Relaxed structures from a DFT study of these cases:
- bulk tetragonal (P4mm) PbZr0.5Ti0.5O3; ordered alloy, stress-free
- bulk CsCl-type CoAl; stress-free
- a shorted capacitor of tetragonal (P4mm) PbZr0.5Ti0.5O3 (001) between Co-ended CoAl(001) electrodes; 17 cation planes thick, ending in (Zr,Ti)O2, ordered alloy, CsCl-type CoAl strained to fit the film, abrupt single-domain model

They can include metastable forms, forms that only their symmetry keeps from distorting, and reference structures, such as a clean host or a free molecule. Many lattices were held, and may come from another functional. Learned potentials proposed many of the starting structures, and made any amorphous part.

A periodic stack of film and electrode (12 Al, 16 Co, 52 O, 16 Pb, 9 Ti and 9 Zr atoms), relaxed in r2SCAN+rVV10 with its third lattice vector free:
114
Lattice="5.6398 0 0 0 5.6398 0 -2.8199 2.8199 45.868" pbc="T T T"
Pb 2.82 2.82 0.022
Pb 0 5.64 0.022
O 1.363 1.457 1.634
O 4.277 1.457 1.634
O 1.363 4.183 1.634
O 4.277 4.183 1.634
Zr 2.82 5.64 1.924
Ti 0 2.82 1.985
O 0 2.82 3.759
O 2.82 5.64 3.925
Pb 2.82 2.82 4.264
Pb 0 5.64 4.264
O 1.362 1.458 5.865
O 4.278 1.458 5.865
O 1.362 4.181 5.865
O 4.278 4.181 5.865
Zr 2.82 5.64 6.146
Ti 0 2.82 6.221
O 0 2.82 7.992
O 2.82 5.64 8.153
Pb 2.82 2.82 8.494
Pb 0 5.64 8.494
O 1.362 1.458 10.093
O 4.278 1.458 10.093
O 1.362 4.181 10.093
O 4.278 4.181 10.093
Ti 0 2.82 10.448
Zr 2.82 5.64 10.371
O 0 2.82 12.218
O 2.82 5.64 12.38
Pb 2.82 2.82 12.722
Pb 0 5.64 12.722
O 1.362 1.458 14.322
O 4.278 1.458 14.322
O 1.362 4.181 14.322
O 4.278 4.181 14.322
Zr 2.82 5.64 14.598
Ti 0 2.82 14.678
O 0 2.82 16.448
O 2.82 5.64 16.607
Pb 2.82 2.82 16.95
Pb 0 5.64 16.95
O 1.362 1.458 18.549
O 4.278 1.458 18.549
O 1.362 4.181 18.549
O 4.278 4.181 18.549
Zr 2.82 5.64 18.826
Ti 0 2.82 18.906
O 0 2.82 20.675
O 2.82 5.64 20.834
Pb 2.82 2.82 21.177
Pb 0 5.64 21.177
O -1.362 1.458 22.774
O 1.362 1.458 22.774
O -1.362 4.181 22.774
O 1.362 4.181 22.774
Zr 2.82 5.64 23.049
Ti 0 2.82 23.131
O 0 2.82 24.9
O 2.82 5.64 25.059
Pb 2.82 2.82 25.403
Pb 0 5.64 25.403
O -1.356 4.176 27
O 1.356 4.176 27
O -1.356 7.104 27
O 1.356 7.104 27
Zr 2.82 5.64 27.266
Ti 0 2.82 27.371
O 0 2.82 29.16
O 2.82 5.64 29.258
Pb 2.82 2.82 29.621
Pb 0 5.64 29.621
O -1.36 4.18 31.174
O 1.36 4.18 31.174
O -1.36 7.099 31.174
O 1.36 7.099 31.174
Zr 2.82 5.64 31.443
Ti 0 2.82 31.464
Co -1.384 4.204 33.141
Co 1.384 4.204 33.141
Co -1.384 7.076 33.141
Co 1.384 7.076 33.141
Al 2.82 2.82 34.435
Al 0 5.64 34.435
Al 0 2.82 34.488
Al 2.82 5.64 34.45
Co -1.411 4.231 35.88
Co 1.411 4.231 35.88
Co -1.411 7.048 35.88
Co 1.411 7.048 35.88
Al 0 2.82 37.291
Al 2.82 2.82 37.286
Al 0 5.64 37.286
Al 2.82 5.64 37.288
Co -1.406 4.226 38.681
Co 1.406 4.226 38.681
Co -1.406 7.054 38.681
Co 1.406 7.054 38.681
Al 2.82 2.82 40.118
Al 0 5.64 40.118
Al 2.82 5.64 40.079
Al 0 2.82 40.151
Co -1.435 4.255 41.445
Co 1.435 4.255 41.445
Co -1.435 7.025 41.445
Co 1.435 7.025 41.445
O -1.463 4.283 43.304
O 1.463 4.283 43.304
O -1.463 6.997 43.304
O 1.463 6.997 43.304
Zr 0 2.82 43.573
Ti 2.82 5.64 43.679
O 2.82 5.64 45.452
O 0 2.82 45.553
